Q: What does an optimally tuned hybrid (PBE-based) give for ordered AgI$_{0.75}$Br$_{0.25}$ [Pm$\bar{3}$m, No. 221]?
A: The tuned share of exact exchange at short range is 35.6 % and the spread of the Wannier function that it's tuned on is 2.52 Å².

Q: What does r2SCAN meta-GGA give for Ba$_{2}$SrBr$_{4}$Cl$_{2}$ [Pm, No. 6]?
A: The volume is 31 Å³/atom.

Q: What does r2SCAN meta-GGA give for Mo$_{2}$C [P6$_{3}$/mmc, No. 194]?
A: The net moment is 0.0 μB/atom.

Task: estimate the r2SCAN+rVV10 result for Ti$_{2}$O$_{3}$F [P4/mmm, No. 123].
Answer: least plasma energy over polarisations 1.84 eV, share of sunlight that a flat surface absorbs 54 %, plasmonic quality −ε1/ε2 at 633 nm 0.00, reflectance at 633 nm 53 % and contrast of the reflectance between polarisations at 633 nm 46 points

Task: estimate the r2SCAN+rVV10 result for La3Te4 [I-43d].
Answer: net moment 0.0 μB/atom

Q: What does a learned potential, harmonic, on a structure that the potential relaxed and DFT didn't give for BiB$_{3}$S$_{6}$ [P2$_{1}$/c, No. 14]?
A: The lowest optical phonon at Γ (negative if imaginary) by a learned potential is 21 cm⁻¹, the highest phonon at Γ without the LO shift by a learned potential is 1007 cm⁻¹, the lowest phonon among the waves that double the cell (negative if imaginary) by a learned potential is 12 cm⁻¹, the most imaginary phonon (negative, or 0 if there is none) by a learned potential is 0 cm⁻¹, the top of the phonon spectrum by a learned potential is 1012 cm⁻¹ and the mean phonon frequency by a learned potential is 364 cm⁻¹.

Task: estimate the r2SCAN+rVV10 result for rhombohedral CsGeBr$_{3}$ [R3m, No. 160].
Answer: static permittivity 14

Q: What does r2SCAN+rVV10 give for Tl$_{2}$Se$_{2}$S [Cmc2$_{1}$, No. 36]?
A: The calculated band gap is 0.4 eV.

Q: What does r2SCAN+rVV10 give for PbUO$_{4}$ [R$\bar{3}$m, No. 166]?
A: The net moment is 0.0 μB/atom.

Q: What does r2SCAN+rVV10 give for YTeSe [Cmcm, No. 63]?
A: The net moment is 0.0 μB/atom.

Task: estimate the r2SCAN meta-GGA result for RbCdAs$_{3}$O$_{6}$ [P3, No. 143].
Answer: energy of formation -1.4 eV/atom

Q: What does r2SCAN+rVV10 give for mixed-valence perovskite CsAuBr3?
A: The density is 5.69 g/cm³, the energy above competing phases is -47 meV/atom and the cohesive energy is 2.83 eV/atom.